DFT results

formula  space group  method  formation energy [eV per atom]
Pt5Zn  Cmmm  BLYP  -0.26